DFT results

formula; symmetry; system; theory; remark; result; experiment
CaO6SrTiZr; No. 216; -; TPSS; doubtful; harmonic mean of the directional hole effective masses 1.225 m_e; -
As3N5; No. 44; -; DFT (LDA); -; harmonic mean of the directional hole effective masses 1.389 m_e; -
cubic K2TeCl6; Fm-3m; at 4 GPa; DFT (PBE); -; harmonic mean of the directional hole effective masses 1.516 m_e; -
CdMgS2; No. 166; -; DFT (PBE); doubtful; harmonic mean of the directional hole effective masses 0.778 m_e; -
CdMgTe2; No. 156; -; mBJ; -; harmonic mean of the directional hole effective masses 0.445 m_e; -
zabuyelite (Li2CO3); C2/c; -1.5% biaxial strain in the (100) plane; GLLB-SC; doubtful; harmonic mean of the directional hole effective masses 6.455 m_e; -
Cs2HgS2; No. 55; biaxially strained by +2.4% in the (010) plane; GLLB-SC; doubtful; harmonic mean of the directional hole effective masses 4.280 m_e; -
CaKNbO6Zr; No. 216; -; DFT (r2SCAN); doubtful; harmonic mean of the directional hole effective masses 1.408 m_e; -
O6SnSr2Ti; No. 25; at a pressure of 7.5 GPa; DFT (LDA); doubtful; harmonic mean of the directional hole effective masses 1.038 m_e; -
Al2InN3; No. 9; -2.25% biaxial strain parallel to (001), zero out-of-plane strain; DFT (PBEsol); doubtful; harmonic mean of the directional hole effective masses 0.804 m_e; -
MoO6W; No. 11; -; rVV10; -; "harmonic mean of the directional hole effective masses 1.767 m_e; Hill shear modulus 48.40 GPa; Hill Young's modulus EH 116.2 GPa"; -
AgCl2Rb; No. 164; -; DFT (PBEsol); -; "harmonic mean of the directional hole effective masses 1.403 m_e; elastic stiffness coefficient c11 42.01 GPa; elastic stiffness coefficient c12 26.16 GPa; elastic stiffness coefficient c13 24.21 GPa; elastic stiffness coefficient c33 59.12 GPa"; -
TaNbO5; Cmcm; -; DFT (PBE); doubtful; harmonic mean of the directional hole effective masses 1.519 m_e; -
FLi2MnO2; No. 9; biaxially strained by +1% in the (001) plane; DFT (PBEsol); doubtful: the gap is so narrow that the bands may be inverted; harmonic mean of the directional hole effective masses 1.552 m_e; -
CaCl4Sn; No. 129; at a pressure of 2 GPa; DFT (LDA); -; harmonic mean of the directional hole effective masses 1.296 m_e; -
Ga3Ru; No. 136; -; DFT (r2SCAN); -; harmonic mean of the directional hole effective masses 0.296 m_e; -
CuBiSCl2; Cmcm; -; PBEsol+D3(BJ); doubtful; harmonic mean of the directional hole effective masses 1.160 m_e; -
Al5As2P3; No. 119; -; mBJ; -; harmonic mean of the directional hole effective masses 0.417 m_e; -
GeHf2PdPtSi; No. 25; -; DFT (PBE); -; harmonic mean of the directional hole effective masses 0.423 m_e; -
B2CdO6Zr; No. 148; -; DFT (PBEsol); -; harmonic mean of the directional hole effective masses 1.157 m_e; -
PtS4Ti; No. 10; -; PBE+D3(BJ); doubtful: the gap is so narrow that the bands may be inverted; harmonic mean of the directional hole effective masses 0.433 m_e; -
KO6ScZr2; No. 38; -; SCAN; -; harmonic mean of the directional hole effective masses 1.800 m_e; -
S5Se3Sn4; No. 8; biaxially strained by -1.5% in the (100) plane; DFT (PBEsol); doubtful: the gap is so narrow that the bands may be inverted; harmonic mean of the directional hole effective masses 0.462 m_e; -
HfO8TiZr2; No. 82; uniaxial strain ∥ [001]: +3%, transverse dimensions constant; DFT (PBE); -; harmonic mean of the directional hole effective masses 1.628 m_e; -
cubic perovskite O3PbZr; -; -; DFT (PBEsol); doubtful; harmonic mean of the directional hole effective masses 1.572 m_e; -
GeTeO4; Cmmm; -; DFT (PBE); -; harmonic mean of the directional hole effective masses 0.550 m_e; -
wurtzite CdTe; No. 186; -; DFT (PBEsol); -; harmonic mean of the directional hole effective masses 0.169 m_e; CdTe (zincblende, F-43m): hole mass = 0.66 m_e
LaNaO6Pb2; No. 121; -; mBJ; -; harmonic mean of the directional hole effective masses 0.737 m_e; -
Cd4Hg3SeTe6; No. 8; -; LAK; -; harmonic mean of the directional hole effective masses 0.119 m_e; -
MgTiO3; Pm-3m; -; DFT (PBEsol); doubtful; harmonic mean of the directional hole effective masses 1.388 m_e; -
MnO6Se2; No. 14; [001] axis strained uniaxially by -1.5%; LAK; -; "harmonic mean of the directional hole effective masses 2.584 m_e; highest spin magnetic moment among all atomic sites 2.888 μB"; -
LuNbO4; No. 115; at a pressure of 16 GPa; mBJ; doubtful; harmonic mean of the directional hole effective masses 2.679 m_e; -